Calculated properties

rutile TiO2 with 1 P for Ti and 1 N for O in 8 formula units, lowest arrangement found, stress-free, space group P1, the ideal rutile cell's axes a ≤ b by r2SCAN+rVV10 (remark: not checked against measurements; the cell is polar, so this may be a frozen ferroelectric's response; undoped rutile TiO2 comes out much too soft; includes local shifts around the defects) -> ionic polarization calculated from formal charges 26.8 μC cm⁻²
amorphous 2:1:1 indium-gallium-zinc oxide, In atom (bonded to 6 O; 3.84 Å from the defect) at an O vacancy holding two H (charge +2; as one H on metal and a hydroxyl; the missing O was bonded to 2 In and 2 Zn; nearest metals Zn at 1.9 Å, In at 2.2 Å, In at 2.2 Å, Zn at 2.6 Å and Zn at 3.5 Å) by LAK on r2SCAN geometries (remark: such values missed their lab check, which had only other elements; a learned potential made the glass) -> ¹¹⁵In quadrupolar coupling constant C_Q -107 MHz
free-standing α-PbO2-type (Pbcn) TiO2(001) slab with 2 cation layers, indexed on a 4.5 × 5.5 × 4.9 Å cell, bare by r2SCAN+rVV10 (remark: not checked against measurements; the film left that phase as it relaxed, and what it became depends on the search) -> effective coordination number (ECN) in cation layer 1 from the surface, top and bottom averaged 4.2
(NH2 + H)/AlN(10-10) at full coverage (one NH2 atop each surface Al, one H atop each surface N), band of the bend of NH bonded to three Al (the highest in wavenumber of 3 such; one mode per cell) at the reacting site after the step N-H* + HfCl4 → N-HfCl3* + HCl, 0.9 nm² cell by r2SCAN+rVV10 (remark: noisy force constants; the product may have lower forms) -> harmonic frequency 1103 cm⁻¹, harmonic frequency with H replaced by D 824 cm⁻¹
gaseous TeF6, name: tellurium hexafluoride by ωB97X-D3(BJ) -> Hirshfeld atomic charge of Te 0.93 e, per-atom F Hirshfeld charge -0.15 e
argutite (germanium oxide), F-for-O substitution adjacent to a Ge vacancy defect (FO–VGe), charge -2, spin 1/2, about Cs symmetry, nucleus: F with 2 Ge at 1.90 to 1.91 Å, part of the defect, 3.97 Å from the atom with the most spin by DD-PBE0 on HSE06 geometries -> ¹⁹F isotropic hfc constant -0.15 MHz, anisotropic hf coupling A_aniso of ¹⁹F (A∥ = A_iso + 2A_aniso) 1.05 MHz, Voronoi spin population of the atom 0.000 electrons
gas-phase reaction SeCl(NEt2) → SeCl + NEt2 by ωB97M-V//PBE0-D3(BJ) (remark: not checked against measurements) -> BDE_298 221.9 kJ/mol, reaction Gibbs free energy at 298 K and 1 bar 171 kJ/mol, reaction Gibbs free energy at 500 K and 1 bar 135 kJ/mol, reaction Gibbs free energy at 700 K and 1 bar 99 kJ/mol
a-Ga-Zn-O (cation ratio Ga:Zn = 2:1), O atom (bonded to 2 Ga and 1 Zn; 3.06 Å from the defect) at an O vacancy (charge 0; the missing O was bonded to 3 Ga; nearest metals Ga at 1.6 Å, Ga at 1.7 Å, Ga at 2.4 Å, Ga at 2.8 Å and Zn at 3.1 Å) by r2SCAN (remark: not checked against measurements; a learned potential made the glass; includes a lasting rearrangement of the glass; with the core hole its sign may differ) -> O 1s XPS binding energy shift (initial-state approximation) referenced to the mean of all O sites in the defect-free film -0.79 eV, defect-induced initial-state shift in the O 1s binding energy of the same atom -0.24 eV
single HCl molecule on freestanding graphene with a pore formed by removing two fused rings (ten carbons) and capping each of the 8 edge atoms with one H by r2SCAN+rVV10 -> zero-point energy shift of the penetration transition state relative to the free-gas limit 0.041 eV
baddeleyite (zirconium oxide), C-for-O substitution adjacent to an O vacancy defect (CO–VO), charge +1, spin 1/2, on the O site with 4 Zr at a mean 2.21 Å and the O site with 3 Zr at a mean 2.09 Å, about C1 symmetry, nucleus: Zr with 6 O at 2.07 to 2.24 Å and 1 C at 2.38 Å, 2.38 Å from the atom with the most spin by DD-PBE0 on HSE06 geometries (remark: this charge is never the stable one; the isotropic part lacks core polarization) -> ⁹¹Zr anisotropic hyperfine coupling constant b (A∥ = a + 2b) -12.6 MHz
TiN(001)/a-HfO2/TiN(001) stack with 5.2 extra O atoms per nm², N atom (bonded to 1 N at 1.38 Å and 3 Ti at 2.10 to 2.25 Å; bonded to the added N; in the electrode's outer plane) at interstitial N (1.2 Å outside the electrode's outer plane) in a stack by PBEsol ΔSCF on r2SCAN geometries (remark: atoms' shifts narrowly missed their lab check; one small model of the interface; the stack has a lower, rebuilt form; includes a wider rearrangement of the stack) -> N 1s binding energy relative to the Fermi level, calibrated to one measured line 398.03 eV, ΔBE of N 1s (reference: mean line inside the electrode, defect absent) 0.53 eV, initial-state component of the N 1s binding-energy shift, referenced to the average peak position inside the electrode in the defect-free structure 0.51 eV, N 1s BE shift due to core-hole screening, relative to the mean line inside the electrode with the defect absent 0.02 eV
F⁻-induced Si–Si bond scission in the silicon model cluster Si(OH)3–SiH3 in water, 1 further explicit water, etchant at 1 mol/L, associative path by ωB97M-V/C-PCM//B3LYP-D4 (remark: this method missed its lab check; with so few waters the separated reactants lie too high, so the etchant seems too reactive) -> ΔG‡ at 25 °C (maximum rise in G from the reactants or any prior minimum) 19.7 kJ/mol, per-bond log10 TST rate (rate in s⁻¹) for 1 M etchant at T = 25 °C 9.3
amorphous 1:2:1 indium-gallium-zinc oxide, O atom (bonded to 1 In, 1 Ga and 1 Zn at 1.82 to 2.10 Å), defect-free, quenched sample 3 by LAK on r2SCAN geometries (remark: such values missed their lab check; a learned potential made the glass) -> ¹⁷O quadrupolar coupling constant C_Q 4.30 MHz
a-In-Zn-O (cation ratio In:Zn = 1:3), Zn atom (bonded to 4 O; 2.79 Å from the defect) at interstitial H (charge -1; as H on metal; nearest metals Zn at 1.7 Å, Zn at 1.7 Å, In at 2.6 Å, Zn at 2.8 Å and Zn at 3.0 Å) by r2SCAN (remark: such values missed their lab check; a learned potential made the glass; usually not the lowest form at this charge; includes a lasting rearrangement of the glass) -> C_Q(⁶⁷Zn) -15.7 MHz, quadrupole asymmetry parameter η 0.81
amorphous 1:1:2 indium-gallium-zinc oxide, In atom (bonded to 5 O; to 6 O without the defect; 3.85 Å from the defect) at an O vacancy holding one H (charge -1; as H on metal; the missing O was bonded to 1 In, 1 Ga and 2 Zn; nearest metals Zn at 1.9 Å, Zn at 1.9 Å, In at 2.5 Å, Ga at 2.9 Å and In at 3.4 Å) by r2SCAN (remark: not checked against measurements; a learned potential made the glass; it may ionize in a larger cell; metals trap two of the electrons, and in HSE06 such forms are almost never as stable as charge +1; includes a lasting rearrangement of the glass; without the cell's charged background, about 0.2 eV higher per unit of positive charge; with the core hole its sign may differ) -> In 1s XPS binding energy shift (initial-state approximation) referenced to the mean of all In sites in the defect-free film 0.10 eV, defect-induced initial-state shift in the In 1s binding energy of the same atom 0.13 eV
RuCl2(CO)* → RuCl(CO)* + Cl* on Ru(0001) by r2SCAN+rVV10//rev-vdW-DF2 (remark: this method puts whole depositions too far uphill) -> reaction energy with each species adsorbed separately -0.83 eV
isolated neutral Lu–Tl diatomic system, lowest electronic state found by scalar-relativistic r2SCAN -> relative energy E_rel of the second-lowest vs. the lowest electronic configuration found at 1.6 Å 0.17 eV, relative energy E_rel of the second-lowest vs. the lowest electronic configuration found at 1.8 Å 0.36 eV, relative energy E_rel of the second-lowest vs. the lowest electronic configuration found at 2 Å 0.59 eV, relative energy E_rel of the second-lowest vs. the lowest electronic configuration found at 2.2 Å 0.89 eV, relative energy E_rel of the second-lowest vs. the lowest electronic configuration found at 2.4 Å 0.90 eV, relative energy E_rel of the second-lowest vs. the lowest electronic configuration found at 2.6 Å 0.75 eV
amorphous 1:3:6 indium-gallium-zinc oxide, O atom (neighbours Ga at 1.84 Å (which has 4 O), Ga at 1.87 Å (4 O), In at 2.09 Å (5 O)), defect-free, quenched sample 2, 1 eV broadening, energy scale calibrated to ZnO's measured peak by LAK with a full core hole on r2SCAN geometries (remark: not checked against measurements; a learned potential made the glass) -> X-ray absorption cross-section σ at O K-edge peak 1 of 3 0.96 Mb, peak absorption cross section at the oxygen K edge (2nd peak out of 3) 1.19 Mb, oxygen K-edge X-ray absorption cross section at peak 3 of 3 0.36 Mb
a-InGaZnO4 at a low density of 5.24 g/cm³, Ga atom (bonded to 4 O at 1.80 to 1.89 Å), defect-free, quenched sample 5 by HSE06 on r2SCAN geometries (remark: such values missed their lab check; a learned potential made the glass) -> ⁷¹Ga quadrupolar coupling constant C_Q -15.3 MHz
wurtzite ZnO in P63mc, P on O's site by DD-RSH-CAM (remark: this charge state isn't settled) -> distance between P and its nearest neighbor O in the +5 charge state 1.57 Å, distance of the P atom from the lattice site, charge +5 1.66 Å, distance between P and its nearest neighbor O in the +4 charge state 1.56 Å, distance of the P atom from the lattice site, charge +4 2.06 Å, distance between P and its nearest neighbor Zn in the 0 charge state 2.26 Å, distance of the P atom from the lattice site, charge 0 0.09 Å
acac adsorbed on Ni/Si-terminated NiSi(010) (axes b < a < c), acac: acetylacetonate by RPBE//rev-vdW-DF2 (remark: the same calculation in rev-vdW-DF2 missed its lab check) -> reaction energy to form it from the gases CH4, H2O and H2 4.93 eV
tetragonal AlTiN2 in I4_1/amd, no. 141, Pt-for-Al substitution (PtAl), an ordered alloy by optB86b-vdW on r2SCAN geometries (remark: not checked against measurements) -> solution energy of Pt relative to bulk Pt and bulk Al 5.82 eV
CO* → C* + O* on N/Ti-terminated TiN(100) by rev-vdW-DF2 (remark: this method missed its lab check) -> activation energy from the adsorbed reactant 1.64 eV, ETS − E(gas-phase reactant) 0.78 eV
freestanding HfO2 membrane with (110) faces and 8 cation layers, derived from the monoclinic P21/c polymorph, with 2 × (O replaced by 2 F) on each face per 38 Å² cell by r2SCAN+rVV10 (remark: not checked against measurements) -> interlayer relaxation between cation layers 1 and 2 relative to the bulk (numbered from the surface, averaged over both faces) 3.5 %, interlayer relaxation between cation layers 2 and 3 relative to the bulk (numbered from the surface, averaged over both faces) -2.1 %, interlayer relaxation between cation layers 3 and 4 relative to the bulk (numbered from the surface, averaged over both faces) 2.0 %, interlayer relaxation between cation layers 4 and 5 relative to the bulk (numbered from the surface, averaged over both faces) -1.0 %